[HSE06] TiGe3O8 (No. 156) (remark: doubtful: it includes the strain energy of another functional's geometry): mixing energy relative to TiO2 and GeO2 in the P63/mmc structure = -24.01 meV atom⁻¹